BHN(C(CH₃)(NCH₃))(CH₃) adsorbate on the Ru(0001) slab by rev-vdW-DF2 -> longest intra-adsorbate N-C bond length 1.51 Å, internal C-C bond length of the adsorbate 1.52 Å